DFT results

| crystal | space group | system | functional | remark | result |
|---|---|---|---|---|---|
| gas-phase abstraction Ir(EtCp)(CO)2 + H → Ir(cyclo[C(CH2CH2)CHCHCHCH])(CO)2 + H2 | - | - | PW6B95-D3(BJ)//ωB97X-D3(BJ) | the same calculation in ωB97M-V missed its lab check on transition metals' reaction enthalpies | H(products) − H(reactants) at 298 K -9.8 kJ mol⁻¹ |
| Nb4N3 | No. 139 | fluorine at an interstitial site, most stable configuration, F on the site of a displaced N atom, 6 Nb and 6 N neighboring F, host N left off lattice positions | r²SCAN | - | shortest F-Nb interatomic distance 2.35 Å; shortest F-N interatomic distance 2.93 Å; F offset from the closest perfect-lattice N position (a vacancy) 0.11 Å |
| the reaction CH3CHCH* → CH3CCH* + H* on Si/Ti-terminated Ti5Si3(0001) | - | - | r2SCAN+rVV10//rev-vdW-DF2 | the same calculation in rev-vdW-DF2 missed its lab check; run without spin, with rev-vdW-DF2's change with spin added; the program warned about an electronic state; no saddle, as the path falls straight to the products; the top lies below the separated reactants or products | energy of the highest point on the proposed path relative to the adsorbed reactant -0.03 eV |
| baddeleyite-type HfO2 | - | lutetium-lithium pair (Lu_Hf–Li_i), charge +1, spin 1/2, about C1 symmetry, nucleus: O with 1 Li at 1.80 Å, 2 Hf at 2.05 to 2.16 Å and 1 Lu at 2.21 Å, 2.82 Å from the atom with the most spin | HSE06 | the sign means little, as η is near 1 | ¹⁷O quadrupole coupling constant 0.91 MHz; asymmetry of the EFG tensor 0.93 |